Computed values

HSEsol gives AgAlTeS in Cc a computed band gap E_g of 2.36 eV.
HSE06 predicts that Ag2CuAsO4 in #1 has a computed band gap E_g of 1.13 eV.
HSE06 gives kappa-Al2O3 a computed band gap E_g of 7.04 eV. As measured, Al2O3 (α, R-3c) has a band gap of 8.8 eV (direct).
r2SCAN gives Y2Zn15Ga2 in #166 a computed band gap E_g of 0.00 eV.
r²SCAN+U+rVV10 gives ZnMnCl4 in #166 a computed band gap E_g of 4.23 eV.
r2SCAN gives LaRhI in P-3m1 a computed band gap E_g of 0.00 eV.
HSE06 predicts that ZnWO4 in P2/c has a computed band gap E_g of 4.40 eV.
HSE06 predicts that Ca3VO6 in #36 has a computed band gap E_g of 2.47 eV.
r²SCAN+rVV10 predicts that ZrSnSe4 in #44 has a computed band gap E_g of 0.49 eV.
HSE06 gives Gd2O3 in #206 a computed band gap E_g of 5.15 eV. Measurements on Gd2O3 (Ia-3) find a band gap of 5.2 eV.
HSE06 gives scheelite-type AgTcO4 a computed band gap E_g of 2.55 eV.
HSE06 predicts that AgZn2AlTe4 in I-4 has a computed band gap E_g of 1.83 eV.